Computed values

Formula & Space group & System & Theory & Remark & Result \\
\hline
ZnO(10-10) (wurtzite, clean surface) & - & surface Zn atom (bonded to 3 O, and to N of the adsorbate; 0.1 Å above the adsorbate-free surface's top heavy atom; one of 2 alike) beside the adsorbed product of the step ZrCp(NMe2)3 → Zr(C5H5)(NMe2)2* + NMe2*, areal coverage of 0.75 per square nanometer & r²SCAN ΔSCF on r²SCAN+rVV10 geometries & its lab check passed, but had no case like this; its calibration, in a metal, may not carry over; the product may have lower forms & BE(Zn 2p3/2) relative to E$_{vac}$ of the surface prior to adsorption (single-line experimental calibration) 1025.92 eV \\
m-HfO$_{2}$ & - & complex formed by C incorporated on the O sublattice and La incorporated on the Hf sublattice, 4-coordinate O site, mean O–Hf bond length 2.20 Å, spin-only moments 1 μB (charge -2) and 0 μB (charge -3), charge -3 in a higher-lying local minimum & DD-r²SCAN & the pair isn't bound at some charges; such values missed their lab check & relaxation energy in charge state -2, from the equilibrium geometry of charge state -3 0.99 eV; dimensionless Huang–Rhys coupling constant S for the defect relaxing in charge state -2 from its charge -3 geometry 30; effective phonon energy ħΩ in charge state -2, along the -2/-3 configuration coordinate 27 meV; relaxation energy in charge state -3, from the equilibrium geometry of charge state -2 0.96 eV; dimensionless Huang–Rhys coupling constant S for the defect relaxing in charge state -3 from its charge -2 geometry 28; effective phonon energy ħΩ in charge state -3, along the -2/-3 configuration coordinate 27 meV \\
Al(CH$_{3}$)$_{2}$Cl* → Al(CH$_{3}$)$_{2}$* + Cl* on Al$_{3}$Ti(110), Al-terminated, 3.6 N(CH$_{3}$)$_{2}$ nm⁻² precoverage & - & 1.4 nm² surface supercell & harmonic transition-state theory on optB88-vdW//rev-vdW-DF2 & the same calculation in rev-vdW-DF2 missed its lab check on clean surfaces' barriers; an adsorbed state may be short-lived; the layer rearranges into a higher form than its reference, and a lower one may exist; may be too fast, as any rise to the separated fragments isn't counted & log₁₀ of the forward rate constant k$_{f}$ (s⁻¹) at 200 °C 6.4; log₁₀ of the forward rate constant k$_{f}$ (s⁻¹) at 300 °C 7.1; log₁₀ of the forward rate constant k$_{f}$ (s⁻¹) at 400 °C 7.6 \\
hydroxylated α-Al2O3(0001), with 15.3 bridging OH per nm² & - & band of the Si-O stretch of O bonded to two Al and Si (one mode per cell) at the reacting site after the step O-H* + O-SiMe2(NMe2)* → (O)2SiMe2* + HNMe2 (earlier: SiMe2(NMe2)2 binds at O-H and loses NMe2 as HNMe2), 1.4 nm² cell & rev-vdW-DF2 & such values missed their lab check in r2SCAN+rVV10; the product may have lower forms & harmonic frequency 953 cm-1 \\
reaction Rh(acac)(cod)* → Rh(cyclo[CH2CH2CHCHCH2CHCHCH])(acac)* + H* on Rh(211) & - & acac: acetylacetonate, cod: 1,5-cyclooctadiene & rev-vdW-DF2 & this method puts whole depositions too far uphill; an adsorbate's ring lies on the surface, and has nearly left its metal & surface reaction energy ΔE, each adsorbate in its own cell -0.77 eV \\
Si(100) slab with S surface coverage of 3.4 atoms per square nanometre, built from the bare p(2×2) surface with buckled dimers & - & reaction 1/2 S2(g) → S(surface), surface unit cell of 1.18 nm² & RPBE//r²SCAN+rVV10 & r2SCAN+rVV10 missed its lab check on metals; a rebuilt layer, which a real surface needn't reach & mean ΔE$_{rxn}$ from zero up to this coverage -1.97 eV; incremental reaction energy, averaged from 1.7 per nm² up to this coverage -1.90 eV \\
Ge(111) surface with each topmost Ge atom bonded to one H atom & - & etch step (*Ge)SiH(OH)2 + H2O(g) → *GeH + SiH(OH)3(g) (H2O breaking the last Si-Ge back bond), 1.25 nm² supercell & rev-vdW-DF2//r²SCAN+rVV10 & r2SCAN+rVV10 missed its lab check on barriers & E$_{a}$ (from the adsorbed state) 1.02 eV; transition state energy E$_{TS}$ referenced to the free reactants 0.62 eV; E$_{a}$,rev (from adsorbed products) 1.48 eV \\
(0001)-oriented wurtzite Ga$_{0.67}$Sc$_{0.33}$N between short-circuited (110)-oriented CoAl electrodes & - & film of 8 cation planes, ordered alloy, rarer cation arranged in zigzag chains, CoAl in the CsCl structure strained in-plane to the film, abrupt interfaces and a single domain, plane 1 at the interface P points away from & r²SCAN+rVV10 & not checked against measurements; the electrode is strained by up to 6.6% & local density of states at the Fermi energy in cation plane 7 0.011 per eV per cation; local density of states at the Fermi energy in cation plane 8 0.054 per eV per cation \\
AlH3(N(CH3)3) adsorbed on Al-terminated θ-CuAl2(001) precovered with 1.1 iPr-amd per nm² & - & 1.83 nm² cell, iPr-amd: N,N'-diisopropylacetamidinate & optB88-vdW//rev-vdW-DF2 & the same calculation in rev-vdW-DF2 missed its lab check on clean surfaces; the clean surface's cell may differ in width & change in adsorption energy relative to the clean surface (positive = weaker binding) 0.27 eV \\
(0001) surface of β-Si$_{3}$N$_{4}$ terminated by NH$_{2}$ (6.0 nm⁻²) and NH (6.0 nm⁻²) & - & etch step (*N)2GeF2 + HCl(g) → (*N)GeClF2 + *NH (HCl breaking the Ge-N back bond; once the site has reacted with 1 HF; Ge in place of the reacting Si atom; the site also has a dative bond to *NH2), 1.50 nm² supercell & HSE06-D3(BJ)//r²SCAN+rVV10 & not checked against measurements; a proton is already shared or passed in the adsorbed state & ΔE$_{ads}$ prior to reaction (< 0 when bound) -1.22 eV \\
O2 Ru1 & P4$_{2}$/mnm, no. 136 & rutile-type structure, shear on (001) along [010], other stresses relaxed & r2SCAN & this method missed its lab check & theoretical shear strength at the first true-stress peak 35.6 GPa; ideal-strength-to-shear-modulus ratio 0.290 \\
amorphous sp²-BN & - & reaction B-N + HBr → B-Br + H-N of one molecule with one B-N bond, product, from one representative scissile bond (1.44 Å) with the attacked B centre bound to 3 N and the leaving-group N bound to 3 B at 110° and 119° to the scissile bond & r²SCAN+rVV10 & the glass is a bond-switching model & net charge on the attacked B by Bader partitioning 2.06 e; QTAIM charge of the leaving N atom -1.92 e; net atomic charge of the molecule's Br from Bader analysis -0.59 e; Bader charge on the transferred H atom 0.42 e \\
clean (010) surface of β-Ga$_{2}$O$_{3}$ & - & surface O atom (bonded to 4 Ga; 1.5 Å below the adsorbate-free surface's top heavy atom) beside reacted BCl3 (split into BCl2 (on Ga and O) and Cl (on Ga)), areal coverage of 0.73 per square nanometer & PBEsol ΔSCF on r²SCAN+rVV10 geometries & its lab check passed, but had no case like this; the surface is metastable, as it has a lower form; other products may be lower & BE(O 1s) relative to E$_{vac}$ of the surface prior to adsorption (single-line experimental calibration) 536.90 eV; E$_{B}$(O 1s) − E$_{B}$(substrate O 1s) 0.48 eV \\
Ga atom inserted into amorphous Y$_{2}$O$_{3}$ & - & cell average, taking the minimum-energy configuration from each cell & DD-PBE0 on r²SCAN geometries & not checked against measurements; a learned potential made the glass & charge-state transition level (+/0) referenced to the VBM 4.79 eV \\
amorphous Ga-Zn oxide (Ga:Zn = 1:2) & - & O atom (neighbours Ga at 1.86 Å (which has 4 O), Ga at 1.91 Å (4 O), Zn at 2.05 Å (4 O), Zn at 2.05 Å (4 O); 3.43 Å from the defect) at an O vacancy (charge +2; the missing O was bonded to 1 Ga and 2 Zn; nearest metals Zn at 2.5 Å, Zn at 2.5 Å, Ga at 2.9 Å, Ga at 3.1 Å and Ga at 3.4 Å), 1 eV broadening, energy scale calibrated to ZnO's measured peak & LAK with a full core hole on r²SCAN geometries & not checked against measurements; a learned potential made the glass; includes a lasting rearrangement of the glass & O K-edge σ$_{abs}$ at peak 1 of 2 0.97 Mb; peak absorption cross section at the oxygen K edge (2nd peak out of 2) 1.02 Mb \\
zincblende SiGe & - & vanadium interstitial defect, an ordered alloy, charge +2, spin 3/2, about Td symmetry, nucleus: Si with 4 Ge at 2.39 to 2.40 Å, 4.62 Å from the atom with the most spin, mean of 12 alike & DD-PBE0 on HSE06 geometries & - & ∫(ρ↑ − ρ↓) dV over the atom's Voronoi cell -0.001 electrons \\